At the r²SCAN level, Sr₂GaP₂O₈F₂ (No. 14) (+1.5% biaxial strain in the (001) plane, other dimensions held) (remark: without LO-TO splitting) shows a highest optical phonon frequency at Γ of 1057 cm-1. According to DD-RSH-CAM, double perovskite Ba₂ZnMoO₆ has a theoretical VBM–CBM gap of 4.57 eV. According to vdW-DF-cx, Mg₄SSe₃ (No. 38) (+3.6% biaxial strain in the (001) plane, other dimensions held) has an effective mass of electrons of 0.20 m0. According to HISS, Ag₂Au₆InSb (No. 5) has a V/N of 18.6 Å³ per atom. At the PBEsol level, Sn2Si4C3Ge3 (Pmm2) (+2% biaxial strain in the (010) plane, other dimensions held) shows an average DOS within approximately ±0.4 eV of the Fermi level of 0.067 states/eV per atom, a strain energy of 9.385 meV per atom and an average in-plane stress (σxx + σyy)/2 (tensile > 0) of 4.245 GPa. According to AM05, CuGa₂PS₂ (No. 119) has an effective mass of electrons of 0.13 m0. At the rev-vdW-DF2 level, Sn2As2Se (R-3m) shows a formation energy of 0.04 eV per atom. At the PBEsol level, Cd₅SnSTeSe₄ (No. 8) shows a theoretical VBM–CBM gap of 0.00 eV. At the PBEsol level, In₂Al₅P₃As₄ (No. 160) (at 2 GPa) shows an effective mass of electrons of 0.33 m0. According to MACE-MPA-0 (machine-learned potential), CoPtAl6 (P-6m2) has a softest optical mode frequency at q = 0 (negative if unstable) of 67.02 cm-1. At the PBEsol+D3 level, Rb₂SBr₄ (No. 139) (+1.5% shear strain between [100] and [001]) shows a mh* (harmonic average over directions) of 4.687 m0, a strain energy of 0.167 meV per atom and a shear stress of 0.104 GPa. According to PBEsol+DMFT, RuFeP₂ (No. 11) has a largest long-lived d-shell local moment in the paramagnetic state of 0.302 μB, a highest instantaneous on-site magnetic moment of the d electrons of 1.643 μB and a mass enhancement factor of 1.407. According to RPA@r2SCAN, InBiSe₂ (No. 15) has a formation energy of -0.39 eV per atom. According to MGGAC, Ca6SO2I6 (P-31m) has a theoretical smallest direct gap of 3.591 eV. According to PBEsol, HgAl4As4S (R3m) has a theoretical VBM–CBM gap of 1.12 eV. According to PET-OMAD-S (machine-learned potential), Hg₈SeTe₇ (No. 25) has a formation energy of -0.14 eV per atom. At the PET-OMat-S (machine-learned potential) level, LaAu₂PdGa₂ (No. 164) shows a bulk modulus B of 89 GPa. According to r²SCAN, D1a WNi₄ (+1.5% biaxial strain in the (110) plane) has an average DOS within approximately ±0.2 eV of the Fermi level of 0.898 states/eV per atom, a strain energy of 5.527 meV per atom and an average in-plane stress (σxx + σyy)/2 (tensile > 0) of 5.160 GPa. According to PBEsol, In₂Ga₃As₅ (No. 44) (+3% biaxial strain in the (001) plane) has a V/N of 25.5 Å³ per atom. At the MS0 level, CoPt₂Pd₅ (No. 139) shows a maximum atom-resolved spin moment of 2.265 μB. According to r²SCAN, Mo₂Ru₃ (No. 156) (at 8 GPa) has a relative volume change of -2.501 %. According to PBEsol, Y2Ir6Al3B (P-6m2) has a formation energy of -0.69 eV per atom. At the PBEsol level, ZnSiP2 (Pna21) (+1.5% uniaxial strain along [100]) shows a V/N of 18.9 Å³ per atom. According to HSE06, HfZr₃N₄ (No. 12) has a theoretical VBM–CBM gap of 0.00 eV. According to TASK, Sb₃Se₄ (No. 166) (-3.6% uniaxial strain along [11-20], other dimensions held) has an average DOS within approximately ±0.2 eV of the Fermi level of 0.359 states/eV per atom. At the PBEsol level, Mn₃N₂ (No. 139) shows a magnetization M of 1.30 μB per atom. At the LDA level, Zr₃Pt₂NiGe₃ (No. 156) (+0.5% biaxial strain in the (11-20) plane) shows a theoretical smallest direct gap of 1.283 eV. At the r²SCAN level, Cu4ZnCdSi2S4Se4 (P1) (+1% uniaxial strain along [010]) shows a mh* (harmonic average over directions) of 0.482 m0, a strain energy of 0.480 meV per atom and a tension-positive uniaxial stress of 0.852 GPa. According to r²SCAN, Nb₃CrAl₂C₂ (No. 156) has a formation energy of -0.45 eV per atom. According to MS1, Nb₃MoN₂ (No. 156) has a V/N of 13.3 Å³ per atom. At the r²SCAN level, CdSn₅Te₆ (No. 12) (+1% biaxial strain in the (001) plane) shows a V/N of 31.9 Å³ per atom. According to HSE06+D3, HI₃ (No. 11) has an a-axis lattice constant of 6.027 angstrom, a b lattice parameter of 4.635 angstrom, a c-axis length of 12.57 angstrom, a mass density of 3.732 g/cm^3, an average nearest-neighbour interatomic distance of 2.141 angstrom and a conventional unit cell angle β of 104.7 °.